Calculated properties

orthorhombic ZnSiN₂
functional: B3PW91
computed widest band gap in the vicinity of the Fermi level: 5.178 eV
computed HOMO-LUMO energy gap ΔE_HL: 5.178 eV

K2NaCdF6 in I4/m, (100) surface, 6.0 Å film
functional: HISS
remark: doubtful: it includes the strain energy of another functional's geometry
surface energy per unit area: 0.35 J m-2

RuRh₅Al₆(001) surface in Immm, No. 71, film thickness 6.3 Å
functional: HSE03
remark: doubtful: it includes the strain energy of another functional's geometry
surface energy per unit area: 2.25 J m-2

RbTe in Pbam, No. 55, Ca atom occupying a Rb lattice site, substituted fraction x = 1/16
functional: LDA
computed HOMO-LUMO energy gap ΔE_HL: 0.000 eV